Within DFT (r2SCAN), Ba2Ag5Au12 (R-3m) is found to have a Ba 5p orbital occupancy per atom of 6.0, an E_F-referenced center of mass of the occupied Ba 5p partial DOS of -13.71 eV, an Ag 4d orbital occupancy per atom of 9.9, an E_F-referenced center of mass of the occupied Ag 4d partial DOS of -4.78 eV, an Au 5d orbital occupancy per atom of 9.8 and an E_F-referenced center of mass of the occupied Au 5d partial DOS of -4.35 eV.